compound & system & method & remark & formation energy relative to H2(g) [eV] \\
\hline
H adatom on Cp-covered Ru(0001) (2.5 Cp nm⁻²) & simulation cell of 1.59 nm² in the surface plane & r2SCAN+rVV10//rev-vdW-DF2 & the same calculation in rev-vdW-DF2 missed its lab check on clean surfaces & -0.87 \\